According to DFT-HSE06, a nearest-neighbor F_O–V_O pair in quartz (SiO2) (space group P3_221, no. 154) (charge 0, spin 1/2, about C1 symmetry, nucleus: Si with 3 O at 1.62 to 1.63 Å and 1 Si at 2.40 Å, 2.4 Å from the atom with the most spin) (remark: the isotropic part lacks core polarization) has a ²⁹Si a_iso of -247 MHz and a ²⁹Si dipolar hyperfine coupling T (A∥ = a_iso + 2T) of -12.0 MHz. According to DFT-r2SCAN, a Ga atom (with a share of the trapped electrons; neighbours O at 1.77, 1.83 and 1.84 Å; nearest metal Zn at 2.75 Å; 1.71 Å from the defect) at an O vacancy (charge 0; the missing O was bonded to 1 In, 1 Ga and 1 Zn; nearest metals In at 1.6 Å, Ga at 1.7 Å, Zn at 1.8 Å, In at 3.7 Å and Zn at 4.0 Å) in amorphous InGaZnO4 of low density (4.75 g/cm³) (remark: such values missed their lab check; a learned potential made the glass; the sign means little, as η is near 1) has a quadrupole interaction constant C_Q of the ⁷¹Ga nucleus of -23.5 MHz and a η (EFG) of 0.90.